First-principles data

| crystal | system | method | remark | result |
|---|---|---|---|---|
| amorphous Si3N4 surface with 4.3 NH2 and 4.3 NH groups per nm² | C atom (in a molecule with no bond to the surface; bonded to 3 H and Si; one of 3 alike) of intact adsorbed SiMe3(NMe2), θ = 0.86 nm⁻² | r²SCAN ΔSCF on r²SCAN+rVV10 geometries | not checked against measurements; one small patch, and a learned potential made the glass; the surface is metastable, as it has a lower form | ΔBE(C 1s) vs. C bonded to 3 H and 1 Si in Me3SiNMe2(g) -0.76 eV; C 1s core-electron binding-energy shift excluding final-state relaxation, relative to C coordinated by 3 H and Si in gas-phase SiMe₃(NMe₂) 0.17 eV; final-state term of ΔE_B(C 1s) relative to C bonded to 3 H and Si in gaseous (CH3)3SiN(CH3)2 -0.93 eV |
| α-cristobalite SiO2(101) with 4.9 single silanols per nm² | C atom (in a molecule with no bond to the surface; bonded to 3 H and C; one of 2 alike) of intact adsorbed Et2S, coverage 0.61 per nm² | PBEsol ΔSCF on r²SCAN+rVV10 geometries | not checked against measurements | core-level C 1s binding-energy shift (relative to C bonded to 3 H and C in gaseous Et2S) -0.48 eV |
| fluorinated monoclinic HfO2(-111) with a surface F density of 18.3 × 10¹⁴ cm⁻² | C atom (bonded to 2 H and 2 C; one of 2 alike) of intact adsorbed BuSH, θ = 0.76 nm⁻² | PBEsol ΔSCF on r²SCAN+rVV10 geometries | not checked against measurements; the surface is metastable, as it has a lower form; a bond of the surface opens | core-level C 1s binding-energy shift (relative to C bonded to 2 H and 2 C in gaseous BuSH, the lower in binding energy of 2 such) -0.06 eV |
| OH- and H-passivated Ge(100)-2×1 (one of each per dimer, OH lining one side of the row and H the other) | C atom (in C2H5; bonded to 2 H and C, and to Ge of the surface) of reacted ZnEt2 (split into C2H6OZn (with OH from the slab, on O) and C2H5 (on Ge)), θ = 0.78 nm⁻² | r²SCAN ΔSCF on r²SCAN+rVV10 geometries | not checked against measurements; other products may be lower | C 1s BE shift from C bonded to 2 H, C and Zn in gaseous ZnEt2 -0.77 eV; ΔBE_initial(C 1s) vs C bonded to 2 H, C and Zn in gas-phase ZnEt2 1.21 eV; final-state (screening) part of the C 1s shift (relative to C bonded to 2 H, C and Zn in gaseous ZnEt2) -1.98 eV |
| Ir(111) (clean surface) | C atom (bonded to 2 H, N and C) of intact adsorbed HNEtMe, θ = 0.98 nm⁻² | r²SCAN ΔSCF on r²SCAN+rVV10 geometries | not checked against measurements | core-level C 1s binding-energy shift (relative to C bonded to 2 H, N and C in gaseous HNEtMe, after adding the adsorbate-free surface's work function) -0.26 eV; initial-state part of the C 1s shift (relative to C bonded to 2 H, N and C in gaseous HNEtMe, after adding the adsorbate-free surface's work function) 2.09 eV; final-state (screening) part of the C 1s shift (relative to C bonded to 2 H, N and C in gaseous HNEtMe, after adding the adsorbate-free surface's work function) -2.35 eV |
| H-terminated Si(100)-(2×1) (one H per dimer atom) | C atom (in C5H5; bonded to H and 2 C; one of 4 alike) of the adsorbed product of the step Si-H* + CoCp2 → Si-C5H5* + CoH(C5H5), θ = 0.85 nm⁻² | PBEsol ΔSCF on r²SCAN+rVV10 geometries | not checked against measurements; the product may have lower forms | C 1s binding energy shift relative to C bonded to 4 H in gas-phase CH4 -2.06 eV |
| a-InGaZnO4 with OH coverage of 6.9 nm⁻² | C atom (in C6H18HfN3; bonded to 3 H and N; C-N 1.47 Å) of the adsorbed product of the step O-H* + Hf(NMe2)4 → O-Hf(NMe2)3* + HNMe2, θ = 0.86 nm⁻² | PBEsol ΔSCF on r²SCAN+rVV10 geometries | not checked against measurements; one small patch, and a learned potential made the glass; the surface is metastable, as it has a lower form; the product may have lower forms | core-level C 1s binding-energy shift relative to C bonded to 3 H and N in gaseous Hf(NMe2)4, a mean over 8 such atoms -0.22 eV |
| hydroxylated α-Al2O3(0001), with 15.3 bridging OH per nm² | C atom (in a molecule with no bond to the surface; bonded to 3 F and C; one of 2 alike) of intact adsorbed hexafluoroacetylacetone (enol), coverage 0.73 per nm² | r²SCAN ΔSCF on r²SCAN+rVV10 geometries | not checked against measurements; at best metastable, as a reacted form is lower; less sure, as electrons probably drifted into a level that the hole pulls down | core-level C 1s binding-energy shift relative to C bonded to 3 F and C in gaseous Hhfac, a mean over 2 such atoms -1.21 eV; final-state (screening) part of the C 1s shift (relative to C bonded to 3 F and C in gaseous Hhfac, a mean over 2 such atoms) -0.94 eV |
| (-111)-oriented monoclinic ZrO2 after surface hydroxylation (4.5 × 10¹⁴ OH/cm² in bridging sites) | C atom (bonded to H and 2 C; one of 2 alike) of intact adsorbed pyrrole, θ = 0.75 nm⁻² | r²SCAN ΔSCF on r²SCAN+rVV10 geometries | not checked against measurements | core-level C 1s binding-energy shift (relative to C bonded to H and 2 C in gaseous pyrrole) -0.77 eV; initial-state part of the C 1s shift (relative to C bonded to H and 2 C in gaseous pyrrole) 0.45 eV; final-state (screening) part of the C 1s shift (relative to C bonded to H and 2 C in gaseous pyrrole) -1.22 eV |
| bare Al(111) | C atom (in C5H5; bonded to H and 2 C, and to Al of the surface) of the adsorbed product of the step CoCp2 → Co(C5H5)* + C5H5*, coverage 0.91 per nm² | PBEsol ΔSCF on r²SCAN+rVV10 geometries | not checked against measurements; the product may have lower forms | E_B(C 1s) + Φ(adsorbate-free surface) − E_B(C 1s of C bonded to 4 H in gas-phase CH4) -2.41 eV |